First-principles data

At the rev-vdW-DF2 level, HfTe in P-6m2 (at 2 GPa) shows a DOS within ~0.2 eV of EF of 0.125 states/eV per atom.